MACE-MPA-0 (machine-learned potential) gives Ba3RuO5 (Immm) (remark: without LO-TO splitting) a highest optical phonon frequency at Γ of 503 1/cm.
HSE06 gives SnSi2 (Pmna, no. 53) an average DOS within approximately ±0.4 eV of the Fermi level of 0.074 states/eV per atom.
rVV10 predicts that C6H12N3OP (R3m) has a heat of formation of -0.20 eV/atom.
PBEsol gives CrC (I41/amd) (remark: doubtful: the cell's symmetry or starting geometry may have kept it from a lower structure) a net magnetic moment μ of 0.27 μ_B/atom.
TASK gives In4GaP3As2 (Cm) a theoretical E_gap of 1.40 eV.
GFN1-xTB (tight binding) gives MoTiS3Se (R3m, no. 160) (remark: doubtful: it relaxed to a cell whose proportions differ from the given one's by over 8%) a second-order elastic constant C33 of 80.68 GPa, a second-order elastic constant C44 of 1.80 GPa and a Poisson's ratio from the Hill-averaged bulk and shear moduli of 0.365.
r2SCAN+rVV10 predicts that Cr2BaO5 (Pmmn, no. 59) (+4.5% [001] uniaxial strain) (remark: doubtful: the result may have an error that comes from the set-up or the analysis) has a maximum local spin moment of 1.593 Bohr magnetons.
HSE06 predicts that wurtzite CdSe (P63mc) (+2.4% uniaxial strain along [1-100], other dimensions held) has a mean NN distance of 2.680 Å, a shortest Cd nearest-neighbour distance of 2.680 Å and a distance from Cd to its farthest first-shell neighbor of 2.689 Å.